{"compound": "C8H4BrN2OTl", "space_group": "#14", "method": "r²SCAN+rVV10", "conduction-band density-of-states effective mass [m₀]": 6.4, "effective density of states at the conduction band edge at room temperature [per cm³]": 4e+20, "gap to the next-higher conduction band [eV]": 0.00, "hole eff. mass [m₀]": 30, "hole DOS mass m_dh [m₀]": 13, "N_V (300 K) [per cm³]": 1.2e+21}
{"compound": "Sr3GeO5", "space_group": "#215", "method": "r²SCAN shifted to the HSE06 gap", "lowest photon energy with direct absorption coefficient α_dir ≥ 10 μm⁻¹ [eV]": 5.92, "direct-transition absorption coefficient α(589 nm) [per μm]": 0.00, "limiting efficiency of a 0.5-micrometre-thick solar cell based on the direct absorption spectrum [%]": 0.1}